crystal, theory, shear modulus (Hill average) [GPa], Young's modulus (Hill average) [GPa], elastic constant C11 [GPa], elastic constant C12 [GPa], elastic constant C44 [GPa], Poisson's ratio (Hill average)
CsCl-type PdIn, MACE-MPA-0 (machine-learned potential), 23.69, 66.08, 116.9, 98.43, 43.62, 0.395